* the reaction 1/2 [CoCl2]2(g) + 3 Si2Cl6(g) → CoSi(s) + 5 SiCl4(g): rev-vdW-DF2 (remark: this method missed its lab check, putting depositions too far uphill) ΔE_elec of reaction -3.66 eV, Gibbs free energy of reaction at 200 °C and 1 bar partial pressure of each gas -4.22 eV, Gibbs free energy of reaction at 300 °C and 1 bar partial pressure of each gas -4.31 eV, Gibbs free energy of reaction at 400 °C and 1 bar partial pressure of each gas -4.40 eV
* gas-phase reaction Si(NMe2)2(OH)2 → Si(NMe2)2(OH) + OH: a collision-limit estimate on PBE0-D3(BJ) (remark: not checked against measurements) log10(k∞,max/s⁻¹) at 200 °C -40.6, log10(k∞,max/s⁻¹) at 300 °C -30.3, log10(k∞,max/s⁻¹) at 400 °C -23.0
* amorphous multicomponent oxide with In, Ga and Zn cations in a mole ratio of 10:1:1, Zn atom (bonded to 4 O; 2.31 Å from the defect) at interstitial H (charge -1; as H on metal; nearest metals In at 1.7 Å, In at 2.2 Å, Zn at 2.3 Å, Zn at 3.4 Å and In at 3.5 Å): r²SCAN (remark: such values missed their lab check; a learned potential made the glass; usually not the lowest form at this charge; includes a lasting rearrangement of the glass) zinc-67 quadrupolar coupling C_Q 17.2 MHz, asymmetry parameter η of the electric field gradient tensor 0.79
* interstitial H in amorphous In-Ga-Zn oxide (In:Ga:Zn = 3:1:1), 168-atom sample no. 1: HSE06 + transition-state theory with r2SCAN prefactors (remark: a learned potential made the glass; the activation energy is too high, to judge by measurements) activation energy Ea for diffusion of the defect with charge +1 between 100 and 400 °C 1.24 eV, log₁₀(D₀ / cm² s⁻¹) for charge state +1, 100–400 °C -1.4
* Zr_W point defect in suspended monolayer 2H-WTe₂: HSE (remark: such sites, shapes and spins missed their lab check) nearest-neighbour Zr–Te distance in charge state +1 2.84 angstrom, Bader charge on Zr (q = +1) 1.62 e, nearest-neighbour Zr–Te distance in charge state 0 2.82 angstrom, Bader charge on Zr (q = 0) 1.61 e, total spin moment, charge state -1 1 Bohr magnetons, nearest-neighbour Zr–Te distance in charge state -1 2.80 angstrom
* an O vacancy near the interface of amorphous HfO2 on amorphous In3GaZn2O8, 5.5 Å into the amorphous HfO2 from interface 2, at a site bonded to 3 Hf: HSE (remark: one site in one model; one charge is only metastable; not converged with the cell's size; a lower structure may be missing; this method missed its lab check; includes rebonding) configuration-coordinate difference ΔQ between the +2 and 0 charge states 19.3 amu^½ Å
* polar orthorhombic (Pca21) Hf0.5Zr0.5O2 with Ge on 6.25% of the cation sites, (111) film at +2% biaxial strain, one quasi-random Hf15Zr15Ge2O64 cell, uniform polarization reversal with oxygen crossing the cation planes, through Pbcm: r2SCAN+rVV10 cell volume per cation at the saddle point 33.54 Å3, calculated Eg (at the transition state) 4.0 eV
* bare W(110) surface, reaction HfCl4 → HfCl3* + Cl* at a full inhibitor layer of benzenethiol (bound by PhSH → C6H5* + S* + ½ H2; 2.0 per nm²), less one molecule per cell,, cell footprint 1.48 nm², gas pressure set to 10 Pa: transition-state theory on rev-vdW-DF2//r2SCAN+rVV10 (remark: not checked against measurements; with estimated vibrations) Arrhenius activation energy of the surface reaction starting from the adsorbed state at 250 °C 0.25 eV, log10[k(250 °C)/s⁻¹] for the adsorbed precursor state reacting 10.7, log10(k_−1/s⁻¹) for the reverse step at 250 °C 7.7, log₁₀ of the forward reaction rate per surface site (s⁻¹) at 250 °C, back reaction ignored 4.1
* unsupported (011) nanosheet comprising 7 cationic layers of orthorhombic Pca21-ZrO₂, polar axis along c, clean surfaces: PBEsol on r2SCAN+rVV10 geometries (remark: not checked against measurements) E_rel of the parent crystal (reference: bulk monoclinic P21/c) 52.3 meV per cation
* aqueous cleavage of the Si-O bond of Si(OH)2-O in the ring Si(OH)2O(Si(OH)2O) (a cluster model of strained SiO2) by HF, associative pathway, 3 additional explicit waters, etchant concentration 1 mol/L: ωB97M-V/SMD//B3LYP-D4 (remark: this method missed its lab check; the change with temperature is unreliable) maximum Gibbs energy rise from the reactants or any minimum to a later transition state at 80 °C 36.0 kJ/mol, log10 of the per-bond transition state theory rate in s⁻¹ at 80 °C in 1 M etchant 7.5
* gaseous RhCp(OH2), name: aqua(cyclopentadienyl)rhodium: ωB97X-D3(BJ) Hirshfeld charge of the rhodium atom 0.12 e, cyclopentadienyl Hirshfeld charge q(Cp) -0.29 e, Hirshfeld charge on the aqua ligand 0.17 e, Hirshfeld spin on Rh 1.59, integrated spin density on the cyclopentadienyl moiety (Hirshfeld partitioning) 0.37, Hirshfeld spin population on the aqua ligand 0.04
* the gas-phase reaction ZrCl3(OSiH3) → ZrCl2(OSiH3) + Cl: ωB97M(2)//PBE0-D3(BJ) (remark: not checked against measurements) bond dissociation enthalpy at 298 K 482.2 kJ/mol
* hydrogen-terminated Si₀.₅Ge₀.₅(100) (2×1 reconstruction, one hydrogen atom at each end of every dimer), band of the symmetric Mo-O stretch of O bonded to Mo (one mode per cell) at the reacting site after the step Si-H* + MoO2Cl2 → Si-MoO2Cl* + HCl, 1.2 nm² surface cell: GGA-PBEsol (remark: one random arrangement of the alloy; the product may have lower forms) mean length of the bonds involved in the stretch 1.689 angstrom
* beta-trisilicon tetranitride, Au_Si, charge +1, spin 1, about C1 symmetry, nucleus: Si with 4 N at 1.69 to 1.77 Å, 3.3 Å from the atom with the most spin: PBEsol on HSE06 geometries (remark: the isotropic part lacks core polarization) ²⁹Si Fermi contact term 6.38 MHz, anisotropic part b of the silicon-29 hyperfine interaction (where A∥ = a + 2b) -0.58 MHz
* F2 adsorbed on bare α-quartz SiO2(0001), closed by siloxane bridges, coverage 0.70 per nm², intact: HSE06-D3//r2SCAN+rVV10 (remark: not checked against measurements) adsorption energy, defined as E(adsorbate/surface) − E(surface) − E(free adsorbate) -0.06 eV
* pristine Ir(111), surface Ir atom (bonded to 9 Ir, and to N of the adsorbate; 0.2 Å above the adsorbate-free surface's top heavy atom) beside reacted ZrCp(NMe2)3 (split into C9H17N2Zr (on Ir) and C2H6N (on Ir)), areal coverage of 0.98 per square nanometer: r2SCAN ΔSCF on r2SCAN+rVV10 geometries (remark: its lab check passed, but had no case like this; other products may be lower) EB(Ir 4f7/2) (EF = 0, calibrated to one experimental line) 60.92 eV, EB(Ir 4f7/2) − EB(substrate Ir 4f7/2) 0.11 eV, initial-state component of the Ir 4f7/2 binding energy shift with respect to the substrate line 0.03 eV, relaxation contribution to the Ir 4f7/2 chemical shift with respect to the substrate peak 0.08 eV
* the gas-phase dissociative electron attachment e⁻ + AlCl2(NH2) → AlCl(NH2)⁻ + Cl: r2SCAN-D4//ωB97X-D3(BJ) (remark: not checked against measurements) thermochemical threshold at 0 K 3.51 eV
* Pt2Si (space group I4/mmm), Si vacancy: RPBE + defect scattering theory (remark: not checked against measurements; spin-orbit coupling would change it) direction-averaged residual resistivity per atomic percent in the dilute limit 5.34 μΩ cm per at.%
* substitutional Ga at the Nb site 1.2 Å below the Si-terminated NbSi₂(10-12) surface: RPBE on rescaled rev-vdW-DF2 geometries (remark: the same calculation in rev-vdW-DF2 missed its lab check on pure metals) substitution energy of Ga for Nb (Ga referenced to gas-phase GaH₃ minus 3/2 H₂, Nb to solid Nb) 0.60 eV, segregation energy relative to the equivalent site 4.1 Å below the surface (negative if this site is favored) -2.04 eV
* reaction MoH2Cp2* + H* → MoHCp2* + H2* on Si-terminated Mo3Si(110): harmonic transition-state theory on optB88-vdW//rev-vdW-DF2 (remark: the same calculation in rev-vdW-DF2 missed its lab check on barriers) lg(kf/s⁻¹) at 200 °C, site-normalised, unit coverages 11.5, lg(kf/s⁻¹) at 300 °C, site-normalised, unit coverages 11.9, lg(kf/s⁻¹) at 400 °C, site-normalised, unit coverages 12.1, log10 of the backward rate constant in site⁻¹ s⁻¹ at 300 °C and unit coverages 9.5
* Al_6 cluster on 1L-WS₂, best structure from the search, no reaction with the substrate: rev-vdW-DF2 (remark: the same calculation in r2SCAN+rVV10 missed its lab check; a larger cell may hold a lower, longer shape) binding energy per atom relative to isolated adatoms (positive = bound) 0.98 eV, binding energy of one atom to the rest of the adsorbed cluster, relative to an isolated adatom (positive if bound) 1.75 eV, excess energy per atom relative to the bulk metal 1.19 eV, average energy per atom needed to remove all atoms of the cluster from the surface to vacuum as free atoms 2.16 eV, dissociation energy into adsorbed 4-atom and 2-atom clusters 2.17 eV, dissociation energy into adsorbed 3-atom and 3-atom clusters 2.82 eV
* gaseous Al(EtCp)Me2, name: (ethylcyclopentadienyl)dimethylaluminium: binary-encounter-Bethe (BEB) theory on Hartree-Fock orbitals with an ωB97M-V threshold (remark: not checked against measurements) total electron-impact ionization cross section Q_ion(8 eV) 0.0146 Å², total electron-impact ionization cross section Q_ion(10 eV) 0.593 Å², total electron-impact ionization cross section Q_ion(12 eV) 1.57 Å², total electron-impact ionization cross section Q_ion(15 eV) 3.78 Å², total electron-impact ionization cross section Q_ion(20 eV) 9.18 Å², total electron-impact ionization cross section Q_ion(30 eV) 17.1 Å²
* neutral Xe atom interacting with a neutral Pb atom in vacuum, lowest electronic state found, interaction energy divided by the bare nuclear Coulomb repulsion: scalar-relativistic r2SCAN (remark: not checked against measurements; lacks spin-orbit coupling, which matters here) screening function of the repulsive pair potential at 1.2 Å 0.00320, screening function of the repulsive pair potential at 1.3 Å 0.00236, screening function of the repulsive pair potential at 1.4 Å 0.00175, screening function of the repulsive pair potential at 1.5 Å 0.00132, screening function of the repulsive pair potential at 1.6 Å 0.000993, screening function of the repulsive pair potential at 1.8 Å 0.000563
* reaction Sc(MeCp)3* + H* → Sc(MeCp)2* + MeCpH* on Al/Sc-terminated Al3Sc(111), MeCpH: 1-methylcyclopentadiene: harmonic transition-state theory on optB88-vdW//rev-vdW-DF2 (remark: the same calculation in rev-vdW-DF2 missed its lab check on barriers; the saddle is only one stage's, and another may be higher; DFT didn't follow the whole path) lg(kf/s⁻¹) at 200 °C, site-normalised, unit coverages -1.3, lg(kf/s⁻¹) at 300 °C, site-normalised, unit coverages 1.2, lg(kf/s⁻¹) at 400 °C, site-normalised, unit coverages 2.9, log10 of the backward rate constant in site⁻¹ s⁻¹ at 300 °C and unit coverages 3.8